Simulation summary

Crystal, Symmetry, System, Functional, Remark, Result
barium metal, -, "film, in (0001) orientation,, about 14 Å thick", DFT-PBEsol, -, calculated band gap 0.00 eV
NbRu₂Fe, P4/mmm, -, DFT-PBEsol, -, lowest optical phonon at the zone centre (negative if imaginary) 130.3 cm⁻¹
(010)-oriented Bi₃TeSe₃ surface, P2₁/m, 8.1 Å film, MACE-MPA-0 (machine-learned potential), -, surface energy 0.22 J/m²
In₂GaSe₂S, P3m1, "Br dopant on a Se site (site 2 of 4), 1 in 16", DFT (LDA), doubtful: it includes the strain energy of another functional's geometry, substitution energy 0.36 eV